According to HSE06@PBE, the (110) surface of GeSiO4 in I41md (8.7 Å film) has an electron affinity of 5.20 eV. At the PBE+D3(BJ) level, neutral V$_{\mathrm{Mg}}$ (site 1 of 2) in rhombohedral Mg$_{2}$GeSiO$_{6}$ in No. 146 (40-atom supercell, referenced to the pure elements) (remark: doubtful: it includes the strain energy of another functional's geometry) shows a formation energy of 8.87 eV. At the WC level, In2GaPAs2 in Cm (remark: doubtful: the gap is so narrow that the bands may be crossed or inverted) shows a theoretical band gap of 0.10 eV. According to PBEsol, rhombohedral La$_{2}$ScAlO$_{6}$ in No. 148 (remark: doubtful) has a hole mass (harmonic mean over directions) of 0.993 m_e.